| Formula | Space group | System | Method | Remark | Surface energy per unit area [J/m2] |
|---|---|---|---|---|---|
| Hf2MoSi2 | P4/mbm | (101) surface, 11.4 Å film | r²SCAN | - | 2.61 |
| P2SrZn2(101) surface | I4/mmm | d_slab = 11.2 Å | TM | doubtful: it includes the strain energy of another functional's geometry | 0.84 |
| Sc4RuZn | P4/mmm | (110) surface, 9.1 Å film | GGA-PBEsol | - | 1.47 |
| Ga6Sn(101) surface | P4/nbm | d_slab = 9.4 Å | HSE | doubtful: it includes the strain energy of another functional's geometry | 0.52 |
| Cu3NiPt(110) surface | Imm2 | d_slab = 8.4 Å | GGA-PBEsol | - | 1.73 |
| Mg2Rh3Si | Cmmm | (010) surface, 19.0 Å film | PET-OMAD-S (machine-learned potential) | - | 1.86 |
| CaLa2Mg(110) surface | P4mm | d_slab = 13.0 Å | BEEF-vdW | doubtful: it includes the strain energy of another functional's geometry | 0.71 |
| B2Hf2In(110) surface | Cmmm | d_slab = 6.1 Å | GGA-PBEsol | - | 2.49 |
| CoTeO3 | Pnma | (001) surface, 10.5 Å film | r²SCAN+rVV10 | not the ground state; doubtful: it includes the strain energy of another functional's geometry | 0.84 |
| ordered Ta0.5Nb0.5Mo(110) surface | P4/mmm | d_slab = 6.8 Å | GGA-PBEsol | - | 3.04 |
| Al5Si | P-62m | (10-10) surface, 12.7 Å film | HSE | doubtful: it includes the strain energy of another functional's geometry | 1.01 |
| IrPt | P4/nmm | (100) surface, 5.5 Å film | HSE | doubtful: it includes the strain energy of another functional's geometry | 2.36 |
| VGeO4 | I41md | (110) surface, 4.4 Å film | r²SCAN | - | 1.19 |
| LiMgInO3 | Imm2 | (010) surface, 6.4 Å film | SevenNet-0+D3(BJ) (machine-learned potential) | - | 1.16 |
| KBiSeTe | R3m | (11-20) surface, 8.7 Å film | LDA | doubtful: it includes the strain energy of another functional's geometry | 0.40 |
| AuIrSr4(101) surface | P4/mmm | d_slab = 16.9 Å | optPBE-vdW | doubtful: it includes the strain energy of another functional's geometry | 0.47 |
| CaGeO3 perovskite(001) surface | Pnma | d_slab = 10.5 Å | GGA-PBEsol | - | 1.22 |
| Ag7Cu3 | P4mm | (110) surface, 8.0 Å film | LDA | doubtful: it includes the strain energy of another functional's geometry | 1.39 |
| Hf6NZr2(111) surface | Fm-3m | d_slab = 20.6 Å | optB88-vdW | doubtful: it includes the strain energy of another functional's geometry | 1.95 |
| ordered TiIn0.8Ga0.2(110) surface | P4/mmm | d_slab = 6.2 Å | r²SCAN | - | 1.43 |
| HfSe(100) surface | I41md | d_slab = 8.8 Å | GGA-PBEsol | - | 1.60 |
| PtZn3(100) surface | Pmmn | d_slab = 6.5 Å | r²SCAN+SOC | doubtful: it includes the strain energy of another functional's geometry | 1.11 |
| Co4In5Ni(110) surface | P4/mmm | d_slab = 4.4 Å | MACE-MPA-0 (machine-learned potential) | - | 0.95 |
| MnFeAl2 | I-4m2 | (100) surface, 3.6 Å film | HISS | doubtful: it includes the strain energy of another functional's geometry | 2.03 |
| ordered In0.2Al0.8P0.8As0.2(11-20) surface | R3m | d_slab = 7.9 Å | GGA-PBEsol | - | 0.84 |
| C4HfMoTa2(010) surface | C2/m | d_slab = 6.3 Å | rMS-RPBEl | doubtful: it includes the strain energy of another functional's geometry | 3.04 |
| Ag8Ge(100) surface | I4/mmm | d_slab = 12.9 Å | GGA-PBEsol | - | 1.13 |
| Mg2Cd3S4Te | R3m | (11-20) surface, 6.3 Å film | HISS | doubtful: it includes the strain energy of another functional's geometry | 0.45 |
| Au3BiSn2(010) surface | P21/m | d_slab = 6.3 Å | HSE | doubtful: it includes the strain energy of another functional's geometry | 0.55 |
| Ni3Pd(11-20) surface | R-3m | d_slab = 6.4 Å | LDA | doubtful: it includes the strain energy of another functional's geometry | 2.77 |
| half-Heusler ZrIrAs | F-43m | (110) surface, 17.2 Å film | GGA-PBEsol | - | 1.89 |
| InTi5(010) surface | Amm2 | d_slab = 4.4 Å | r²SCAN | - | 1.78 |